Computed values

* amorphous HfO2 with 6.7 OH/nm², reaction [C8H17S]* + HfCp(NMe2)3 → NMe2* + [C8H17S]Hf(C5H5)(NMe2)2 (HfCp(NMe2)3 = (cyclopentadienyl)tris(dimethylamido)hafnium) at a full inhibitor layer of 1-octanethiol (bound by OctSH + OH* → C8H17S* + H2O; 4.2 per nm²), less one molecule per cell,, 1.19 nm² supercell: rev-vdW-DF2//r²SCAN+rVV10 (remark: not checked against measurements; from a constrained structure, not a true saddle; one patch of a glass that a learned potential made) transition-state level, with the zero of energy at the separated reactants 0.60 eV, barrier height measured from the adsorbed state 1.37 eV
* bare W(110) slab, MoF6 adsorbed on a full inhibitor layer of butanethiol (bound by BuSH → C4H9S* + ½ H2; 6.1 per nm²), surface cell area 1.48 nm², p = 10 Pa: transition-state theory on r²SCAN+rVV10 (remark: not checked against measurements; each molecule is taken to wait as the bound ion; the adsorbed precursor is ionized, so this holds only at about one per cell; with estimated vibrations) log10 θeq of the intact molecule at 400 °C, neglecting reactions -0.2
* bare Mo(110) slab, reaction [C6H5N]H* + AlCl3 → [C6H5N]AlCl2* + HCl at a full inhibitor layer of aniline (bound by aniline → C6H6N* + ½ H2; 2.6 per nm²), 1.54 nm² supercell: rev-vdW-DF2//r²SCAN+rVV10 (remark: not checked against measurements) overall reaction energy, separated reactants to separated products 0.74 eV
* bare Cu(100), tricarbonyl(trimethylenemethane)ruthenium adsorbed on a full inhibitor layer of (dimethylamino)trimethylsilane (bound by SiMe3(NMe2) → SiC5H14N* + ½ H2; 2.0 per nm²), less one molecule per cell,, 1.01 nm² cell: optB88-vdW//r²SCAN+rVV10 (remark: not checked against measurements) adsorption energy of the intact molecule, negative when bound -0.85 eV